an Ga3≡N• dangling bond near the Si<sub>3</sub>N<sub>4</sub>/polar Al<sub>0.25</sub>Ga<sub>0.75</sub>N interfaces (1.0 Å from the Si<sub>3</sub>N<sub>4</sub>/N-face Al<sub>0.25</sub>Ga<sub>0.75</sub>N(000-1) interface (interface 2), on the Al<sub>0.25</sub>Ga<sub>0.75</sub>N side) was studied in TASK (remark: one site in one model; the same calculation in HSE06 failed its lab check on Si and SiC), where its transition level above valence band of Al0.25Ga0.75N (0/-1) equals 1.12 eV.
a near-interface H_i at the Al<sub>0.25</sub>Ga<sub>0.75</sub>N(0001)/Al<sub>2</sub>O<sub>3</sub> interface (2.4 Å into amorphous Al<sub>2</sub>O<sub>3</sub> from interface 1, Ga face (0001) of Al<sub>0.25</sub>Ga<sub>0.75</sub>N against Al<sub>2</sub>O<sub>3</sub>, bonded to 1 O at charge +1 and to 3 Al at charge -1) was studied in DFT (r2SCAN) (remark: one site in one model; its depth differs with its charge; the same calculation in HSE06 missed its lab check), where its transition level above valence band of Al0.25Ga0.75N (+1/-1) equals 2.43 eV.